DFT results

Formula; Space group; Method; Calculated band gap [eV]
Ca3S2O11Te; P1; DFT-HSE06; 6.12
LiTlHgTe2; I-4m2; HSEsol; 1.15
KCuZnTe2; I-4m2; DFT-r2SCAN; 1.27
BaAlSnH; P3m1; DFT-HSE06; 1.08
MnWB; P4/m; DFT-r2SCAN; 0.00
Sn2Hf5Sb2; Cmcm; DFT-r2SCAN; 0.00
Zr2AgNaF11; P-1; DFT-r2SCAN; 1.11
Ti2GeO6; C2; an optimally tuned hybrid with spin-orbit coupling; 7.40